DFT results

surface reaction Si3H8* → SiH3SiH2SiH2* + H* over CoSi(100) (Co/Si termination) at an iPr-dad coverage of 0.6 per nm², 1.56 nm² cell, iPr-dad: 1,4-diisopropyl-1,4-diazabutadiene by rev-vdW-DF2 (remark: this method missed its lab check on clean surfaces' barriers; an adsorbate has partly split; an adsorbed state may be short-lived; it may split as it lands) -> activation barrier from the adsorbed reactant 0.37 eV